LDA predicts that PdPt2As2 in R-3m (on the lattice of PdPt2Sb2) has a calculated band gap of 0.00 eV. r²SCAN predicts that Na2LiAlI4 in I4/mmm has a volume of 33.0 Å³ per atom. SG4 predicts that hexagonal close-packed Lu has a density of states within about 0.2 eV of the Fermi level of 1.672 states/eV per atom and a mean Fermi velocity of 2.992 10⁵ m/s. r2SCAN+rVV10 gives Ca₃Sc₄O₉ in R3̄ an energy of formation of -3.59 eV per atom. SG4 gives RbLi5Bi2 in P3m1 an elastic constant C44 of 3.78 GPa and a Poisson's ratio (Hill average) of 0.261. TASK gives K₂RuZnC₆N₆ in Fm3̄m a mean electron mass of 1.39 electron masses. PET-OMAD-S (machine-learned potential) gives ZrHgSe₂ in R3̄m an energy of formation of -0.97 eV per atom. PBEsol predicts that Ru₂IrCuAl₂ in F222 has a lattice constant a of 4.865 Å, a lattice constant b of 7.362 Å, a lattice constant c of 9.411 Å, a density of 10.09 g/cm³ and a mean distance to the nearest neighbour of 2.420 Å. r²SCAN predicts that Ca3Te2Se in Immm (remark: without LO-TO splitting) has a top optical phonon of 196 cm⁻¹. r2SCAN+rVV10 predicts that Cd₅SSe₃Te in R3m has a hole mass (harmonic mean over directions) of 0.275 m_e. r²SCAN gives In2Al2P3As in R3m (+2% uniaxial strain along [0001]) an energy relative to the unstrained cell of 3.839 meV/atom and a uniaxial stress, positive in tension of 2.607 GPa. r2SCAN+D3(BJ) gives TiPt₂S₃Se₃ in P3m1 (ε_biax = -3% in the (0001) plane) a lowest optical phonon at the zone centre (negative if imaginary) of 17.61 cm⁻¹. PET-OMAD-S (machine-learned potential) gives Zn₅S₃Te₂ in R3m a lowest optical phonon at the zone centre (negative if imaginary) of 32.82 cm⁻¹, a mean lattice thermal conductivity at 300 K of 7.160 W/(m K), a lattice thermal conductivity across the c axis at 300 K of 8.111 W/(m K) and a mean lattice thermal conductivity at 300 K with a single isotope of each element of 7.361 W/(m K). r²SCAN predicts that La₂Ni₂O₃N in Fmmm has a net moment of 0.17 μB per atom. r²SCAN gives 2H-CuAlO2 in P63/mmc (+2% biaxial strain in the (11-20) plane, other dimensions held) an energy relative to the unstrained cell of 12.35 meV/atom and a mean in-plane stress, positive in tension of 9.925 GPa. PBEsol predicts that Ni₃Pb in Pm3̄m (constrained to the Pt₃Pb lattice) has a lowest optical phonon at the zone centre (negative if imaginary) of -83.83 cm⁻¹. PBEsol gives MoPt₃ in I4/mmm a lattice constant a of 3.864 Å, a lattice constant c of 7.995 Å, a density of 18.95 g/cm³ and a mean distance to the nearest neighbour of 2.733 Å. r2SCAN+D3(BJ)-ATM predicts that YGe₃ in Cmcm (uniaxially strained by -2% along [010]) has a volume of 20.2 Å³ per atom. r²SCAN predicts that BaNi₃Zn₂ in P6/mmm has a volume of 16.2 Å³ per atom. r²SCAN predicts that ZnTe (ε_biax = +1.5% in the (111) plane) has an energy relative to the unstrained cell of 3.995 meV/atom and a mean in-plane stress, positive in tension of 1.516 GPa. r²SCAN predicts that Ga₂AlP₃ in I4̄m2 (ε_biax = +0.75% in the (001) plane) (remark: without LO-TO splitting) has a top optical phonon of 448 cm⁻¹. PET-OMAD-S+D3(BJ) (machine-learned potential) gives AlSiCN in P3m1 (+1.5% biaxial strain in the (11-20) plane) a volume of 10.5 Å³ per atom. r²SCAN gives hexagonal FeTe in P6₃/mmc (remark: doubtful; without LO-TO splitting) a top optical phonon of 176 cm⁻¹. RS-DDH gives LuAlTa₂O₈ in Cmmm (constrained to the ScAlTa₂O₈ lattice) a calculated band gap of 4.41 eV. PBEsol predicts that Ga₅P₂AsSb₂ in I4̄m2 has an elastic Debye temperature of 321.1 K. PBEsol predicts that PtAl₇ in P1̄ has a volume of 15.4 Å³ per atom. PBEsol gives Mg₂SnSiN₄ in I4̄2m a mean electron mass of 0.23 electron masses. SCAN+rVV10 predicts that Na₂ZnSiTe₄ in I4̄ has an energy of formation of -0.54 eV per atom. HSE06 predicts that PtPd2 in Cmcm has a lowest optical phonon at the zone centre (negative if imaginary) of 108.1 cm⁻¹. rev-vdW-DF2 predicts that RbCdTlCl₆ in P312 (constrained to the CsCdTlCl₆ lattice) has a calculated smallest direct gap of 2.240 eV. r²SCAN predicts that NiGe in P2₁3 has a shear modulus (Hill average) of 41.08 GPa, a Young's modulus (Hill average) of 113.0 GPa, an elastic constant C11 of 190.8 GPa, an elastic constant C12 of 130.3 GPa, an elastic constant C44 of 50.40 GPa and a Poisson's ratio (Hill average) of 0.375. PBEsol predicts that InGaS2 in Pmn21 (-0.8% uniaxial strain along [010]) (remark: doubtful: it relaxed to a cell whose proportions differ from the given one's by over 8%) has an energy relative to the unstrained cell of 0.441 meV/atom and a uniaxial stress, positive in tension of -0.833 GPa.